compound	space group	functional	computed band gap [eV]
Ni6Fe3Cr	P2_1/m	DFT-HSE06	0.00